Computed values

When a rearranged form of amorphous Si3N4 with F and NH, after replacing 0.9 N per nm² by 3 F each (in-plane supercell area: 1.16 nm2) is calculated with HSE06//r2SCAN+rVV10 (remark: one patch of a glass that a learned potential made), the vacuum level shift relative to the unmodified surface, referenced to the electrostatic potential deep in the slab is 0.27 eV. When the aqueous conversion of [Cu(CH3O3S)(H2O)3] (roughly tetrahedral, singlet, ligand bound by 1 sulfuryl O) to [Cu(CH3O3S)(H2O)] (linear, singlet, ligand bound by 1 sulfuryl O) (balanced by liquid water; ligand, in any protonation state: methanesulfonate) is calculated with r2SCAN-D4/SMD//B3LYP-D4 with no outer waters (remark: not checked against measurements), the standard-state Gibbs free energy change (25 °C) is -6.2 kJ mol⁻¹. When As incorporated on the O sublattice in alpha-quartz silica (spin-polarized, total moment 0 μB at charge state +1 and 1 μB at charge state 0) is calculated with HSE06 + one-dimensional multiphonon theory (remark: the spin is unsure; a lower state was found; such values missed their lab check badly, and real capture can be far faster), the direct nonradiative multiphonon hole capture cross section at T = 300 K, initial charge state 0 is 6.4e-22 cm², the direct nonradiative multiphonon hole capture cross section at T = 150 K, initial charge state 0 is 3.2e-22 cm², the direct nonradiative multiphonon hole capture cross section at T = 450 K, initial charge state 0 is 1.6e-21 cm², the hole capture coefficient Cp at 300 K by direct multiphonon capture, initial charge state 0 is 3.7e-15 cm³/s and the activation energy of the hole capture cross section near 300 K for charge state 0 is 0.05 eV. When CHOH* on Ru(0001) at an EtCp precoverage of 1.9 nm⁻² (periodic surface cell of 1.59 square nanometres) is calculated with r2SCAN+rVV10//rev-vdW-DF2 (remark: the same calculation in rev-vdW-DF2 missed its lab check on clean surfaces; an adsorbed state may be short-lived; the clean surface's cell may differ in width), the change in adsorbate binding energy from the clean surface (positive = weakened, negative = strengthened) is 0.10 eV. When perovskite SrTiO3:Mg,Nb (1 Mg_Ti + 2 Nb_Ti per 4 f.u.) (zero-stress geometry in P1, lowest-energy atomic arrangement found, axes chosen so that apc ≤ bpc ≤ cpc) is calculated with r2SCAN+rVV10 (remark: not checked against measurements), the unit cell parameter a is 3.951 Å, the cell length b is 3.964 Å, the unit-cell edge length c is 3.976 Å, the Vf.u. is 62.26 Å3, the mean octahedron–anion–octahedron bond angle is 166.2 ° and the largest absolute difference between a cell angle and 90° is 0.2 °. We ran rev-vdW-DF2//PBE0-D3(BJ) on the gas-phase reaction HfCl3 → HfCl2 + Cl (remark: not checked against measurements) and found that its reaction enthalpy at 298 K is 502.2 kJ mol⁻¹. We ran B2GP-PLYP-D3(BJ)//ωB97X-D3(BJ) on the gas-phase DI process e⁻ + Re(OH)2 → 2e⁻ + Re(OH)⁺ + OH (remark: not checked against measurements; includes a large, rough spin-orbit shift; a ground state's spin is unsure) and found that its Eth (thermochemical, 0 K) is 12.39 eV. We ran HSE06 on r2SCAN geometries on an O atom (bonded to 2 In and 1 Ga; to 3 In and 1 Ga without the defect; 3.70 Å from the defect) at an O vacancy (charge +2; the missing O was bonded to 3 In and 1 Ga; nearest metals In at 2.2 Å, Ga at 2.4 Å, In at 2.4 Å, In at 2.6 Å and Ga at 3.4 Å) in a-InGaZnO4 (remark: such values missed their lab check; a learned potential made the glass) and found that its C_Q (e²qQ/h) of ¹⁷O is 5.02 MHz. When C substituting for one Si atom in the outermost atomic layer of Si-terminated NiSi2(111) (C shifts off the site during geometry optimization) is calculated with r2SCAN+rVV10 on rescaled rev-vdW-DF2 geometries (remark: the same calculation in rev-vdW-DF2 missed its lab check on pure metals), the ΔE_sub for C replacing Si, with μ(C) = E(CH4, gas) − 2 E(H2, gas) and μ(Si) = E(solid Si) per atom is 4.73 eV. When Ru in place of one Si atom 0.6 Å below the Ni-terminated δ-Ni2Si(100) surface (axes b < a < c) is calculated with RPBE on rescaled rev-vdW-DF2 geometries (remark: the same calculation in rev-vdW-DF2 missed its lab check on pure metals; reference state: metastable, as a structure with a displaced host atom lies lower), the E_seg (vs. equivalent site 3.5 Å deep, negative when this site is preferred) is -0.32 eV. When cyclo-CH2CH2CH2CH2CH2CH2CH2CH2 adsorbed on Cu(111) is calculated with detailed balance with unit sticking on r2SCAN+rVV10//rev-vdW-DF2 (remark: the same calculation in rev-vdW-DF2 missed its lab check on binding energies), the log10 of the desorption rate constant in s⁻¹ at 200 °C is 8.1, the log10 of the desorption rate constant in s⁻¹ at 300 °C is 9.5 and the log10 of the desorption rate constant in s⁻¹ at 400 °C is 10.4. When methoxo(methyl)bis(methylcyclopentadienyl)hafnium adsorbed on amorphous Ta2O5 with 4.7 OH per nm² (1.27 nm² cell) is calculated with transition-state theory on ωB97M-V//r2SCAN+rVV10 (remark: not checked against measurements; one patch of a glass that a learned potential made; the adsorbed molecule has a nearly broken bond; the slab has a lower form), the Arrhenius activation energy for molecular desorption (250 °C) is 1.98 eV, the log10[k_des,mol (s⁻¹)] at 150 °C is -1.8, the log10[k_des,mol (s⁻¹)] at 250 °C is 2.7, the log10[k_des,mol (s⁻¹)] at 350 °C is 5.8 and the log10[k_des,mol (s⁻¹)] at 450 °C is 8.0. We ran r2SCAN+rVV10//rev-vdW-DF2 on the bond scission of adsorbed CH3CH2C(O)CCCHCHCH that gives CH3CH2C(O)CCCHCHC* and H* on molybdenum (321) (remark: not checked against measurements) and found that its reaction energy relative to isolated adsorbed species, without coadsorbate interactions is -0.61 eV. When the reaction aniline → NHPh* + H* (by N-H scission) on (001)-oriented monoclinic HfO2 with an aminated surface of 3.8 NH2 bridges and 3.8 OH bridges per nm² (1.06 nm² supercell, gas pressure 10 Pa) is calculated with transition-state theory on ωB97M-V//r2SCAN+rVV10 (remark: r2SCAN+rVV10 missed its lab check on sticking probabilities; the slab has a lower form; with estimated vibrations), the log10(k/s⁻¹) from the adsorbed state at 250 °C is 4.4. When the gas-phase EI fragmentation pathway SeOCl + e⁻ → SeCl + O⁺ + 2e⁻ is calculated with PBE0-D3(BJ)//ωB97X-D3(BJ) (remark: not checked against measurements), the Eth (thermochemical, 0 K) is 17.77 eV. When the gas-phase electron-impact dissociative ionization e + AsO2(OH) → AsO(OH)⁺ + O + 2e is calculated with ωB97M-V//ωB97X-D3(BJ) (remark: not checked against measurements; unsure, as CCSD(T) disagrees), the Eth (thermochemical, 0 K) is 13.19 eV. We ran RPBE on Mn at an Co lattice site, (0001)⟨11-20⟩ edge dislocation, in cobalt (Co) (P63/mmc, #194) (dislocation with 1/3⟨11-20⟩ Burgers vector on the (0001) slip plane, line parallel to ⟨1-100⟩, supercell length 8.7 Å per defect along the line) and found that its dNN(Mn) at the dislocation core is 2.47 Å, its Loewdin partial charge of the manganese atom at the dislocation core is 0.26 e, its separation between the most favourable binding site and the centre of the dislocation core is 3.1 Å and its ΔV/V (Voronoi) of its most favorable site in the clean core is 6.3 %. We ran ωB97M-V without VV10//ωB97X-D3(BJ) on gaseous FeF2(CO) (name: carbonyldifluoroiron) (remark: not checked against measurements) and found that its isotropic static electronic polarizability is 5.62 Å3. When the gas-phase dissociation MoCl4(NCMe)⁺ → MoCl4 + MeCN⁺ (NCMe: acetonitrile) is calculated with ωB97M-V//ωB97X-D3(BJ) (remark: not checked against measurements), the 0 K dissociation energy is 4.45 eV. We ran DD-RSH-CAM on Ni incorporated on the Mo sublattice in rhombohedral molybdenum disulfide (remark: less sure for a partly filled d or f shell; a charge may not be stable; this method missed its lab check) and found that its charge-state transition level (-2/-3) referenced to the VBM is 1.34 eV and its charge-state transition level (-2/-3) under the CBM is 0.04 eV. We ran r2SCAN on an O atom (bonded to 1 In and 2 Ga; 2.74 Å from the defect) (the lower in coupling of 2 such) at an O vacancy (charge 0; the missing O was bonded to 1 In and 2 Ga; nearest metals Ga at 1.5 Å, Ga at 1.6 Å, In at 2.3 Å, In at 3.5 Å and Ga at 3.6 Å) in amorphous In-Ga oxide (In:Ga = 1:1) (remark: such values missed their lab check; a learned potential made the glass; includes a lasting rearrangement of the glass) and found that its C_Q (e²qQ/h) of ¹⁷O is 4.12 MHz and its asymmetry ηQ of the quadrupole coupling tensor is 0.53. When the gas-phase reaction Cu(acac)(PMe3) → Cu(acac) + PMe3 (acac: acetylacetonato) is calculated with ωB97M-V//PBE0-D3(BJ) (remark: this method missed its lab check), the bond dissociation energy at 298 K (as an enthalpy) is 165.5 kJ mol⁻¹, the ΔG_rxn at 298 K and 1 bar is 122 kJ mol⁻¹, the ΔG_rxn at 500 K and 1 bar is 90 kJ mol⁻¹ and the ΔG_rxn at 700 K and 1 bar is 58 kJ mol⁻¹. When SiH3OC(CH3)(CHC(CH3)(O)) adsorbed on the Pt (111) facet is calculated with optB88-vdW//rev-vdW-DF2 (remark: the same calculation in rev-vdW-DF2 missed its lab check; a lower, chelated state may have been missed), the ΔE_ads (negative for stable adsorption) is -1.25 eV and the E_form using CH4, H2O, SiH4 and H2 gases as references is 3.74 eV. We ran LC-ωPBE-D3(BJ)/SMD//B3LYP-D4 on the aqueous oxidation of the Si-Si bond of Si(GeH3)2(OH)-SiH3 (a cluster model of SiGe) by H2O2 (3 further explicit waters, etchant at 1 mol/L, multistep oxidation) (remark: this method missed its lab check; the change with temperature is unreliable) and found that its log10 of the Eyring rate constant per bond (s⁻¹) at 80 °C and 1 M etchant is -8.8. When (O2)_i in amorphous In–Ga–Zn–O (In:Ga:Zn = 1:3:6) (average over void-adjacent sites, EF = EC, referenced to gas-phase O2) is calculated with HISS (remark: a learned potential made the glass; not checked against measurements, and a related check on crystals missed; without dispersion), the energy of formation for charge state 0 is 0.75 eV, the energy of formation for charge state -1 is -0.42 eV and the energy of formation for charge state -2 is -1.56 eV. We ran a collision-limit estimate on PBE0-D3(BJ) on the gas-phase reaction Hf(iBu)Cl3 → HfCl3 + iBu (remark: not checked against measurements) and found that its maximum possible log10 k∞ at 200 °C, k∞ in s⁻¹ is -13.3, its maximum possible log10 k∞ at 300 °C, k∞ in s⁻¹ is -7.5 and its maximum possible log10 k∞ at 400 °C, k∞ in s⁻¹ is -3.4. When gaseous Si(NMe2)4 (name: tetrakis(dimethylamino)silane) is calculated with ωB97M-V//ωB97X-D3(BJ) (remark: not checked against measurements), the ionisation energy (vertical) is 7.78 eV and the first adiabatic ionization energy is 7.28 eV. When Ru incorporated on the Ga sublattice in zinc-blende gallium arsenide (F-43m, #216) (spin-polarized, total moment 0 μB at charge state +1 and 1 μB at charge state 0) is calculated with HSE06 (remark: such energies were too low in their lab check), the vertical optical emission energy, conduction band to defect, charge +1 before capture is 0.57 eV, the vertical photoionization energy for electron emission from charge state 0 is 0.91 eV, the vertical emission energy for radiative hole capture at charge state 0 is 0.44 eV and the E_abs for hole photoemission to the valence band from q = +1 (vertical) is 0.78 eV. When Lu3Cu3Ga8 (Immm, #71) (r2SCAN-relaxed structure, a < b < c) is calculated with r2SCAN+SOC, the ballistic conductance per unit area across the (001) plane is 0.232 ×10¹⁵ S/m², the ballistic conductance per unit area across the (100) plane is 0.315 ×10¹⁵ S/m², the ballistic conductance per unit area across the (010) plane is 0.322 ×10¹⁵ S/m², the ballistic conductance per unit area across the (110) plane is 0.313 ×10¹⁵ S/m², the ballistic conductance per unit area across the (101) plane is 0.308 ×10¹⁵ S/m² and the ballistic conductance per unit area across the (011) plane is 0.314 ×10¹⁵ S/m². When the gas-phase reaction Si2Cl6 → SiCl2SiCl3 + Cl is calculated with ωB97M-V//PBE0-D3(BJ) (remark: not checked against measurements), the reaction enthalpy at 298 K is 452.7 kJ mol⁻¹. When a neutral Ge atom on C's site in H-covered diamond(111) (0.88 nm² cell) is calculated with HSE06-D3(BJ)//r2SCAN+rVV10 (remark: its k-points omit Γ, so the gap may be too wide), the theoretical gap of the thin slab with its surface states (with Ge in the third atomic layer) is 3.32 eV, the highest occupied level of the slab (with Ge in the third atomic layer, relative to vacuum) is -4.00 eV, the lowest unoccupied level of the slab (with Ge in the third atomic layer, relative to vacuum) is -0.68 eV, the theoretical gap of the thin slab with its surface states (with Ge in the fourth atomic layer) is 3.38 eV, the highest occupied level of the slab (with Ge in the fourth atomic layer, relative to vacuum) is -4.04 eV and the lowest unoccupied level of the slab (with Ge in the fourth atomic layer, relative to vacuum) is -0.66 eV. We ran HSE06 on r2SCAN+rVV10 geometries on a NaCl-type MgO–BeO superlattice with (001) orientation (alternating 2 and 2 cation layers, stress-free, space group P4/nmm) (remark: not checked against measurements; the rock-salt cell is probably only metastable; the structure is a saddle, not a minimum) and found that its theoretical band-gap energy is 7.03 eV.